Simulation summary

At the r2SCAN+rVV10 level, initially bare Al(110), after adsorbing 13.3 Cl per nm² (0.90 nm² cell) (remark: a rebuilt layer, which a real surface needn't reach; from a provisional projection) shows an average back-bond ICOHP to Al before surface modification (bonds that stay intact, surface Al that receives 1 added Cl) of -2.15 eV and a final-state average ICOHP of the unbroken back bonds to Al of surface Al atoms having 1 added Cl neighbours of -2.30 eV.